Simulation summary

formula; case; method; remark; result
aqueous cleavage of the Si-O bond of Si(OH)3-OPO(OH)2 (a cluster model of phosphosilicate glass) by HO2⁻ (keeping its O-O bond); associative pathway, 3 additional explicit waters, etchant concentration 1 mol/L; ωB97M-V/C-PCM//B3LYP-D4; this method missed its lab check; "Gibbs energy barrier at 25 °C (largest rise from the reactants or any minimum reached first) 69.8 kJ/mol; log10 of the Eyring rate per bond in s⁻¹ (25 °C, 1 mol/L of etchant) 0.6"
the aqueous cleavage of the Si-O bond of Si(OSiH3)F2-OSiH3 (a cluster model of SiO2) by H3PO4; 2 further explicit waters, etchant at 1 mol/L, an alternative to the lowest path found, associative path; LC-ωPBE-D3(BJ)/SMD//B3LYP-D4; this method missed its lab check; Gibbs energy barrier at 25 °C (largest rise from the reactants or any minimum reached first) 60.8 kJ/mol
cleavage of the Si–N bond of the silicon nitride cluster model Si(NH2)3-NH2 by H3PO4 in aqueous solution; associative pathway, 6 additional explicit waters, etchant concentration 1 mol/L; ωB97M-V/C-PCM//B3LYP-D4; "this method missed its lab check; ωB97M-V's Si-N barriers are far below those from measured etch rates"; "Gibbs energy barrier at 25 °C (largest rise from the reactants or any minimum reached first) 36.1 kJ/mol; log10 of the Eyring rate per bond in s⁻¹ (25 °C, 1 mol/L of etchant) 6.5"
cleavage of the Si–Si bond in the Si cluster model SiH2(SiH3)-SiH3 by aqueous HF2⁻; associative pathway, 4 additional explicit waters, etchant concentration 1 mol/L; ωB97M-V/SMD//B3LYP-D4; this method missed its lab check; "Gibbs energy barrier at 25 °C (largest rise from the reactants or any minimum reached first) 104.7 kJ/mol; log10 of the Eyring rate per bond in s⁻¹ (25 °C, 1 mol/L of etchant) -5.5; log10 of the second-order Eyring rate constant per bond in L mol⁻¹ s⁻¹ (25 °C, dilute limit) -5.5"
the aqueous cleavage of the Si-O bond of Si(OH)F2-OSiH3 (a cluster model of SiO2) by H3PO4; 6 further explicit waters, etchant at 1 mol/L, associative path; PBE0-D3(BJ)/SMD//B3LYP-D4; this method missed its lab check; "Gibbs energy barrier at 25 °C (largest rise from the reactants or any minimum reached first) 52.0 kJ/mol; log10 of the Eyring rate per bond in s⁻¹ (25 °C, 1 mol/L of etchant) 3.7"
the aqueous cleavage of the Si-H bond of Si(OH)-H on an edge of a ten-atom cage cut from silicon and capped with H, as on a (100) face (a cluster model of silicon) by HF2⁻ with NH4⁺; 3 further explicit waters, etchant at 1 mol/L, its parts already together, direct path with no adduct; LC-ωPBE-D3(BJ)/SMD//B3LYP-D4; this method missed its lab check; "Gibbs energy barrier at 25 °C (largest rise from the reactants or any minimum reached first) 95.3 kJ/mol; log10 of the Eyring rate per bond in s⁻¹ (25 °C, 1 mol/L of preassociated etchant) -3.9"
the aqueous cleavage of the Ge-O bond of Ge(OH)F2-OSiH3 (a cluster model of SiGe's oxide) by HF2⁻; 3 further explicit waters, etchant at 1 mol/L, an alternative to the lowest path found, associative path; ωB97M-V/C-PCM//B3LYP-D4; "this method missed its lab check; rough, as a constrained structure stands in for a saddle"; Gibbs energy barrier at 25 °C (largest rise from the reactants or any minimum reached first) 38.7 kJ/mol
H3PO4-assisted aqueous reaction of H2O with the ring cluster Si(NH2)2NH(SiH2NH)3 (a model of silicon nitride) that breaks the Si–N bond of Si(NH2)2-NH; microsolvated by 3 extra waters, 1 mol/L etchant, associative route, not the most favorable path found; LC-ωPBE-D3(BJ)/SMD//B3LYP-D4; "this method missed its lab check; ωB97M-V's Si-N barriers are far below those from measured etch rates"; Gibbs energy barrier at 25 °C (largest rise from the reactants or any minimum reached first) 63.0 kJ/mol
Si–Ge oxidation reaction between HO2⁻ and the Si(GeH3)(OH)F–GeH3 molecular cluster model of SiGe in aqueous solution; 3 extra explicit H2O, [etchant] = 1 M, multistep oxidation, not the lowest path found; ωB97M-V/C-PCM//B3LYP-D4; "this method missed its lab check; rough, as a constrained structure stands in for a saddle; ωB97M-V's barriers for Ge and SiGe are far above those from measured etch rates"; Gibbs energy barrier at 25 °C (largest rise from the reactants or any minimum reached first) 48.6 kJ/mol
wet chemical oxidation of the Si-Si bond of Si(SiH3)F2-SiH3 (Si cluster model) with aqueous H2O2; 1 mol/L etchant, direct one-step oxidation, no extra explicit H2O; r²SCAN-D4/SMD//B3LYP-D4; "this method missed its lab check; a closed shell was kept, though an open one is lower"; "Gibbs energy barrier at 25 °C (largest rise from the reactants or any minimum reached first) 64.9 kJ/mol; log10 of the Eyring rate per bond in s⁻¹ (25 °C, 1 mol/L of etchant) 1.4"
H3PO4-mediated Si–O bond scission in the SiO2 model cluster Si(OH)3-OSiH3 in water; microsolvated by 6 extra waters, 1 mol/L etchant, associative route, not the most favorable path found; ωB97M-V/SMD//B3LYP-D4; this method missed its lab check; Gibbs energy barrier at 25 °C (largest rise from the reactants or any minimum reached first) 77.6 kJ/mol
the aqueous cleavage of the Ge-Si bond of Ge(OH)F2-SiH3 (a cluster model of SiGe) by HF; 3 further explicit waters, etchant at 1 mol/L, associative path; r²SCAN-D4/SMD//B3LYP-D4; "this method missed its lab check; ωB97M-V's barriers for Ge and SiGe are far above those from measured etch rates"; "Gibbs energy barrier at 25 °C (largest rise from the reactants or any minimum reached first) 165.4 kJ/mol; log10 of the Eyring rate per bond in s⁻¹ (25 °C, 1 mol/L of etchant) -16.2"
breaking of the Si-N bond by F⁻(aq) in silicon nitride modeled as the cluster SiF3-N(SiH3)2; etchant 1 mol dm⁻³, 1 additional explicit solvent water, associative mechanism; ωB97M-V/SMD//B3LYP-D4; "this method missed its lab check; with so few waters the barrier may be far off; ωB97M-V's Si-N barriers are far below those from measured etch rates"; "Gibbs energy barrier at 25 °C (largest rise from the reactants or any minimum reached first) 73.3 kJ/mol; log10 of the Eyring rate per bond in s⁻¹ (25 °C, 1 mol/L of etchant) 0.0"
Si–N bond scission by aqueous HF/H3PO4 in the SiN_x model cluster Si(NHSiH3)2F-NHSiH3; 3 more waters included explicitly, 1 mol dm⁻³ etchant with its components already associated, proceeds associatively; ωB97M-V/SMD//B3LYP-D4; "this method missed its lab check; another of the molecules may react from a side branch more easily; rough, as its top isn't a saddle; ωB97M-V's Si-N barriers are far below those from measured etch rates"; "Gibbs energy barrier at 25 °C (largest rise from the reactants or any minimum reached first) 38.8 kJ/mol; log10 of the Eyring rate per bond in s⁻¹ (25 °C, 1 mol/L of preassociated etchant) 6.0"
the aqueous cleavage of the Sn-N bond of SnF3-NHSn(OH)3 (a cluster model of the oxidised surface of a nitride of Sn) by acid hydrolysis with H3O⁺; 3 further explicit waters, etchant at 1 mol/L, hydrolysis; ωB97M-V/C-PCM//B3LYP-D4; "this method missed its lab check; the metal has fewer neighbors than in many solids, so may react far more easily than its film; the metal may hold too few waters; ωB97M-V's barriers on metals are below measured ones; forms with a further bridge, which can be much lower, were left out"; "Gibbs energy barrier at 25 °C (largest rise from the reactants or any minimum reached first) 96.7 kJ/mol; log10 of the Eyring rate per bond in s⁻¹ (25 °C, 1 mol/L of etchant) -4.2"
the aqueous cleavage of the Si-O bond of SiH(SiH3)2-OH (a cluster model of silicon) by OH⁻; 3 further explicit waters, etchant at 1 mol/L, associative path; DLPNO-CCSD(T)/CBS//B3LYP-D4 plus ωB97M-V/SMD solvation; this method missed its lab check; "Gibbs energy barrier at 25 °C (largest rise from the reactants or any minimum reached first) 57.0 kJ/mol; log10 of the Eyring rate per bond in s⁻¹ (25 °C, 1 mol/L of etchant) 2.8"
aqueous cleavage of the Ge-O bond of Ge(GeH3)(OH)2-OGeH3 (a cluster model of germanium's native oxide) by H2O2 (keeping its O-O bond); associative pathway, 3 additional explicit waters, etchant concentration 1 mol/L; LC-ωPBE-D3(BJ)/SMD//B3LYP-D4; this method missed its lab check; "Gibbs energy barrier at 25 °C (largest rise from the reactants or any minimum reached first) 86.9 kJ/mol; log10 of the Eyring rate per bond in s⁻¹ (25 °C, 1 mol/L of etchant) -2.4"
Si-C bond breaking by NH2O⁻ in the water-solvated Si(OH)F2-CH3 cluster model of a low-permittivity organosilicate; associative pathway, 3 additional explicit waters, etchant concentration 1 mol/L; LC-ωPBE-D3(BJ)/SMD//B3LYP-D4; this method missed its lab check; "Gibbs energy barrier at 25 °C (largest rise from the reactants or any minimum reached first, even off the path) 123.5 kJ/mol; log10 of the Eyring rate per bond in s⁻¹ (25 °C, 1 mol/L of etchant) -8.8"
HF2⁻-induced splitting of Si(OH)F2-GeH3 (SiGe model cluster) at its Si–Ge bond under aqueous conditions; associative pathway, 3 additional explicit waters, etchant concentration 1 mol/L; ωB97M-V/SMD//B3LYP-D4; "this method missed its lab check; ωB97M-V's barriers for Ge and SiGe are far above those from measured etch rates"; "Gibbs energy barrier at 25 °C (largest rise from the reactants or any minimum reached first) 42.8 kJ/mol; log10 of the Eyring rate per bond in s⁻¹ (25 °C, 1 mol/L of etchant) 5.3"
the aqueous cleavage of the Si-O bond of SiF3-OSn(OH)3 (a cluster model of a silicate of Sn) by water; 3 further explicit waters, in pure water, associative path; ωB97M-V/C-PCM//B3LYP-D4; "this method missed its lab check; the metal has fewer neighbors than in many solids, so may react far more easily than its film; the metal may hold too few waters; forms with a further bridge, which can be much lower, were left out"; "Gibbs energy barrier at 25 °C (largest rise from the reactants or any minimum reached first) 47.5 kJ/mol; log10 of the Eyring rate per bond in s⁻¹ (25 °C, in pure water) 4.5"
the aqueous cleavage of the Ge-Ge bond of Ge(GeH3)(OH)2-GeH3 (a cluster model of germanium) by water; 4 further explicit waters, in pure water, associative path; r²SCAN-D4/SMD//B3LYP-D4; "this method missed its lab check; ωB97M-V's barriers for Ge and SiGe are far above those from measured etch rates"; "Gibbs energy barrier at 25 °C (largest rise from the reactants or any minimum reached first) 117.6 kJ/mol; log10 of the Eyring rate per bond in s⁻¹ (25 °C, in pure water) -7.8"
the aqueous cleavage of the Si-O bond of Si(OSiH3)(OH)F-OSiH3 (a cluster model of SiO2) by H3PO4 with H3O⁺; 3 further explicit waters, etchant at 1 mol/L, its parts already together, associative path; PBE0-D3(BJ)/SMD//B3LYP-D4; this method missed its lab check; "Gibbs energy barrier at 25 °C (largest rise from the reactants or any minimum reached first) 67.8 kJ/mol; log10 of the Eyring rate per bond in s⁻¹ (25 °C, 1 mol/L of preassociated etchant) 0.9"
reaction of Si(OH)3-OH with H3PO4 in water that breaks the Si-O bond; microsolvated by 2 extra waters, 1 mol/L etchant, associative route, not the most favorable path found; DLPNO-CCSD(T)/CBS//B3LYP-D4 plus ωB97M-V/SMD solvation; this method missed its lab check; Gibbs energy barrier at 25 °C (largest rise from the reactants or any minimum reached first) 61.7 kJ/mol
the aqueous cleavage of the Si-C bond of Si(OH)3-CH3 (a cluster model of a low-k organosilicate) by acid hydrolysis with H3O⁺; 6 further explicit waters, etchant at 1 mol/L, an alternative to the lowest path found, direct path with no adduct; r²SCAN-D4/SMD//B3LYP-D4; "this method missed its lab check; probably too high, as the hydronium must stay beside the bond"; Gibbs energy barrier at 25 °C (largest rise from the reactants or any minimum reached first) 163.3 kJ/mol